At the r²SCAN+rVV10 level, YLF (LiYF4) shows a net magnetization of 0.00 μB per atom.
At the r2SCAN level, H_i in tetragonal NbNi9Sn2 intermetallic (P4/mmm, No. 123) shows an E_bind (single H interstitial) of 0.15 eV, a relaxation volume of one H interstitial of 1.9 Å³ and a M_tot(host cell + one H atom) − M_tot(host cell) of 0.00 μB.
At the r2SCAN level, tetragonal NbRh4In3 intermetallic (I4/mmm, No. 139) shows a formation energy from the elements of -0.53 eV per atom.
At the r2SCAN level, the (11-1) facet of monoclinic HfSnO4 (hafnium tin oxide) (P2/c, No. 13) shows a surface formation energy of 1.39 J/m2.
At the r2SCAN level, orthorhombic HfTi2N (hafnium titanium nitride) (C222_1, No. 20) shows a Wulff-averaged surface energy of 2.365 J/m2, an area fraction of the dominant facet family in the Wulff shape of 40 %, a flatness of the equilibrium crystal shape of 1.03, an elongation of the crystal's equilibrium form of 1.09, a sphericity (Wulff construction) of 0.96 and a formation energy of a 5 nm nanoparticle of -0.796 eV per atom.
According to r2SCAN, stannite Cu2ZnSiTe4 (I-42m) (remark: no self-trapped carrier was found) has a self-trapped hole (STH) binding energy of 0.00 eV.
According to r2SCAN, orthorhombic ordered Mg0.5Zn0.5(100) (Pmma, No. 51) has a surface formation energy of 0.78 J/m2.
According to HSE06, Sr3Fe3TaSi2O14 (P321) has a formation energy from the elements of -2.69 eV per atom.
According to vdW-DF3-opt2, GaAsTe (Pnma) has a calculated bandgap of 0.15 eV.
According to r²SCAN+rVV10, Ta2NiSe4 (P-3m1) has an exfoliation energy normalised by in-plane area of 24.9 meV Å⁻².
According to r2SCAN, tetragonal SrGa4 intermetallic (I4/mmm, No. 139) has a bulk modulus K of 58 GPa.
At the r2SCAN level, rhombohedral Gd15Bi16InO48 (gadolinium bismuth indium oxide) (R3, No. 146) shows a mass density of 8.67 g/cm3, a formation energy ΔEcp relative to the most competing phases of 86 meV/atom and an E_coh of 5.34 eV per atom.
At the r2SCAN level, Ti2CP (P63/mmc) shows a formation energy from the elements of -1.13 eV per atom.
At the HSE06 level, monoclinic As2Se3 (P2_1/c, No. 14) shows a calculated minimum direct energy gap of 2.32 eV. Experimentally, As2Se3 (phase not stated) has a smallest direct gap of 2.0 eV (single crystal, 300 K, optical absorption).
At the r2SCAN level, La3NbO7 (Cmcm) shows a net magnetization of 0.00 μB per atom.
According to r2SCAN, cubic Laves phase HfW2 has a calculated bandgap of 0.00 eV.